{"compound": "(0001) Ni3KSi6 surface", "space_group": "No. 164", "system": "no spin", "method": "r²SCAN+rVV10", "workfunction [eV]": 2.0}
{"compound": "(3 1 0) ReErHoB6 surface", "space_group": "No. 55", "method": "r²SCAN+rVV10", "workfunction [eV]": 4.0}
{"compound": "(0001) Zr9C6As4 surface", "space_group": "No. 164", "method": "DFT-r2SCAN", "workfunction [eV]": 5.1}
{"compound": "(10-14) PaThC2 surface", "space_group": "No. 166", "method": "r²SCAN+rVV10", "workfunction [eV]": 2.3}
{"compound": "(1 0 1) NbSc4Ge3 surface", "space_group": "No. 140", "method": "DFT (LDA)", "workfunction [eV]": 3.7}
{"compound": "(1 1 0) Pd8Ti surface", "space_group": "No. 139", "method": "DFT-r2SCAN", "workfunction [eV]": 4.8}
{"compound": "(1 0 0) Mo3Nb3In2O12 surface", "space_group": "No. 25", "method": "DFT-r2SCAN", "workfunction [eV]": 4.9}
{"compound": "(0001) MoV6S14 surface", "space_group": "No. 176", "method": "r²SCAN+D4", "workfunction [eV]": 6.1}
{"compound": "Bi4GeTe4", "space_group": "P-3m1", "system": "(10-13) surface", "method": "r²SCAN+D4", "workfunction [eV]": 4.2}
{"compound": "TiRe", "space_group": "Pm-3m", "system": "(310) surface", "method": "DFT-r2SCAN", "workfunction [eV]": 3.8}
{"compound": "(1 3 1) Ga2Be4Th5Ge2Si3 surface", "space_group": "No. 63", "method": "DFT-r2SCAN", "workfunction [eV]": 3.6}
{"compound": "(2 1 0) beta-Mn-type Al2Mo3C surface", "method": "DFT-r2SCAN", "workfunction [eV]": 4.3}
{"compound": "KMn3Sb4", "space_group": "P-3m1", "system": "(10-13) surface", "method": "DFT-r2SCAN", "workfunction [eV]": 4.0}
{"compound": "HfGe2", "space_group": "Cmcm", "system": "(021) surface", "method": "DFT-r2SCAN", "workfunction [eV]": 4.6}
{"compound": "(2 1 1) AlZn2Hf surface", "space_group": "No. 123", "method": "DFT-r2SCAN", "workfunction [eV]": 4.0}
{"compound": "(1 1 2) Ni3Sc surface", "space_group": "No. 115", "method": "DFT-r2SCAN", "workfunction [eV]": 4.1}
{"compound": "(2 1 1) AuPt4Fe5 surface", "space_group": "No. 83", "method": "DFT-r2SCAN", "workfunction [eV]": 4.7}
{"compound": "Y4Sb3O", "space_group": "C2/m", "system": "(31-1) surface", "method": "DFT-r2SCAN", "workfunction [eV]": 3.5}
{"compound": "Mo3Ir", "space_group": "Pm-3n", "system": "(210) surface", "method": "DFT-r2SCAN", "workfunction [eV]": 4.5}
{"compound": "(1 0 2) Pd5Ni surface", "space_group": "No. 123", "method": "DFT-r2SCAN", "workfunction [eV]": 4.8}
{"compound": "(01-18) Cu6Ge surface", "space_group": "No. 166", "method": "DFT-r2SCAN", "workfunction [eV]": 4.6}
{"compound": "(0 1 0) beta-Pd3Nb surface", "method": "DFT-r2SCAN", "workfunction [eV]": 4.8}
{"compound": "(10-11) Ir2Mg surface", "space_group": "No. 194", "method": "DFT-r2SCAN", "workfunction [eV]": 4.4}
{"compound": "(1 1 0) Y3As2O surface", "space_group": "No. 129", "method": "DFT-r2SCAN", "workfunction [eV]": 3.1}